DFT results

Crystal & Space group & Functional & Remark & Formation energy from the elements [eV atom⁻¹] \\
\hline
trigonal Ba-La-Co-Ir compound Ba3La6CoIr2 & P-31m & mBEEF & doubtful: it includes the strain energy of another functional's geometry & -0.35 \\
rhombohedral Ge3Sc2Se2Te4 & R3m & OFR2 & doubtful: it includes the strain energy of another functional's geometry & -0.63 \\